{"compound": "M-type TaLuO4", "space_group": "C2/c", "method": "HSE", "calculated band gap [eV]": 5.7}
{"compound": "CuTa2", "space_group": "I4/mcm", "method": "PET-OMat-S (machine-learned potential)", "remark": "without LO-TO splitting", "highest-frequency Γ mode without LO–TO splitting [1/cm]": 304}
{"compound": "Lu3Si2N3O4", "space_group": "I-4m2", "method": "r2SCAN+D3(BJ)-ATM", "remark": "doubtful: it includes the strain energy of another functional's geometry", "ΔE_f [eV/atom]": -2.5}
{"compound": "Tl4H4Te3Se", "space_group": "P1", "method": "PBEsol+D3(BJ)", "remark": "doubtful: it includes the strain energy of another functional's geometry", "mixing energy relative to TlHSe and TlHTe in the P-1 structure [meV atom⁻¹]": 3.370}
{"compound": "CdKSb", "space_group": "P6_3/mmc", "method": "HSE", "calculated minimum direct band gap [eV]": 0.719}
{"compound": "MgCa2N2", "space_group": "C2/m", "system": "biaxial ε_∥ = +0.5%, (001) plane", "method": "HSE", "calculated minimum direct band gap [eV]": 1.167, "E_strained − E_unstrained [meV atom⁻¹]": 0.427, "direction-averaged in-plane stress σ_ip (positive for tension) [GPa]": 0.775}
{"compound": "Na2SiSeO6", "space_group": "R3", "system": "biaxial ε_∥ = +2.25%, (11-20) plane", "method": "BLYP", "calculated band gap [eV]": 2.8}
{"compound": "Li5NI2", "space_group": "Immm", "method": "PET-OMAD-S (machine-learned potential)", "G_H [GPa]": 13.69, "Hill-averaged Young's modulus [GPa]": 34.63, "VRH Poisson's ratio": 0.265, "polycrystalline longitudinal elastic wave velocity v_l [km/s]": 3.665, "polycrystalline shear wave velocity [km/s]": 2.073, "Debye characteristic temperature from elastic data [K]": 254.1}